Calculated properties

Mg6CuZn (space group I4/mmm)
functional: PET-OMat-S (machine-learned potential)
elastic constant C44: 33.96 GPa
ν_VRH: 0.280
speed of sound (longitudinal, polycrystalline): 4.910 km/s
transverse wave speed cT in a polycrystalline solid: 2.716 km/s
Debye temperature derived from elastic moduli: 333.7 K